Calculations on the (110) facet of Hf-Zr-Mo-Ir compound HfZrMoIr (F-43m) (11.5 Å thin film) with r2SCAN+SOC yield a DOS near E_F (about ±0.2 eV) of 0.888 states/eV per atom.

Calculations on La5NO2Se2S2 (C2/m) with SevenNet-0 (machine-learned potential) yield a shear modulus (VRH average) of 32.82 GPa, a polycrystalline Young's modulus (Hill) of 85.05 GPa, a highest phonon frequency at q = 0 for the cell used in the calculation of 467.7 1/cm, an enthalpy of mixing ΔH_mix from the C2/m end members La5NO2S4 and La5NO2Se4 of -4.044 meV atom⁻¹, a Hill-averaged Poisson ratio of 0.296 and a polycrystalline longitudinal sound velocity of 4.426 km s⁻¹.